{"formula": "cubic AlCoMn2", "sg": "#216", "xc": "vdW-DF2", "remark": "doubtful: the moment doesn't fit the electron count, so bands are partly filled on this k-mesh", "largest on-site spin moment [μB]": 3.520}